At the HSE06 level, a defect pair of a Zn dopant on a Ga site and a N dopant on a P site in 3C-GaP shows a net spin moment at charge -1 of 0 Bohr magnetons.